bismuth trifluoride (space group P63/mmc) | HSE06 | computed band gap 6.78 eV
Zr2SnS6 (space group P-3m1), -3.6% biaxial strain in the (0001) plane | rev-vdW-DF2 | mean electron mass 0.43 m_e
V7Ir (space group I4/mmm) | PET-OMat-S (machine-learned potential) | energy of formation -0.28 eV/atom
NiAs-type MgTe (space group P63/mmc), +4.5% biaxial strain in the (0001) plane, other dimensions held | M06-SX | computed band gap 1.52 eV; vs experimental value: unstrained MgTe (phase not stated): band gap 3.6 eV